Computed values

At the optB88-vdW//r2SCAN+rVV10 level, Mo(CO)6 adsorbed on a full inhibitor layer of CF3COOH (bound by CF3COOH → C2O2F3* + ½ H2; 5.6 per nm²) on bare TiN(100) (1.78 nm² cell) (remark: not checked against measurements) shows a molecular adsorption energy (negative if bound) of -0.45 eV.

According to rev-vdW-DF2//r2SCAN+rVV10, tetraisopropoxohafnium adsorbed on a full inhibitor layer of aniline (bound by aniline + OH* → C6H6N* + H2O; 4.2 per nm²), less one molecule per cell, on OH-terminated amorphous HfO$_{2}$ (6.7 OH nm⁻²) (1.19 nm² cell) (remark: not checked against measurements; crowded by its periodic images; one patch of a glass that a learned potential made) has a molecular adsorption energy (negative if bound) of -0.93 eV.

At the HSE06-D3(BJ)//r2SCAN+rVV10 level, the reaction C6H6O3P* + H* → C6H6 + HO3P* at a full inhibitor layer of phenylphosphonic acid (bound by PhPO3H2 + OH* → PC6H6O3* + H2O; 3.4 per nm²) on OH-terminated amorphous SiO$_{2}$ (4.1 OH nm⁻²) (1.45 nm² cell) (remark: r2SCAN+rVV10 missed its lab check on layers' densities and losses; one patch of a glass that a learned potential made; other bonds change too; the slab has a lower form) shows an energy barrier to reaction of 3.48 eV, a highest barrier measured from an on-path minimum of 3.53 eV, a ΔE$_{rxn}$ (adsorbed products) of 0.17 eV, a reaction energy ΔE, products fully separated of 0.69 eV and a gaseous product desorption energy of 0.52 eV.

At the rev-vdW-DF2//r2SCAN+rVV10 level, the reaction [C5H14NSi]* + Hf(NMe2)4 → NMe2* + [C5H14NSi]Hf(NMe2)3* (Hf(NMe2)4 = tetrakis(dimethylamido)hafnium) at a full inhibitor layer of (dimethylamino)trimethylsilane (bound by SiMe3(NMe2) → SiC5H14N* + ½ H2; 2.2 per nm²) on bare Ru(10-10) (0.92 nm² cell) (remark: not checked against measurements; a structure isn't fully relaxed; crowded by its periodic images; from a constrained structure, not a true saddle; its electronic state is in doubt; r2SCAN+rVV10's magnetism here may be an artefact) shows a ΔE‡ (from the adsorbed state) of 3.61 eV.

According to r2SCAN+rVV10, the reaction [C4H9S]* + HfCp2Me2 → Me* + [C4H9S]Hf(C5H5)2Me (HfCp2Me2 = bis(cyclopentadienyl)dimethylhafnium) at a full inhibitor layer of butanethiol (bound by BuSH → C4H9S* + ½ H2; 6.1 per nm²), less one molecule per cell, on pristine W(110) (1.48 nm² cell) (remark: not checked against measurements; from a constrained structure, not a true saddle; the reference layer relaxed to a lower form) has a TS energy relative to separated reactants of 4.27 eV and a ΔE‡ (from the adsorbed state) of 4.85 eV.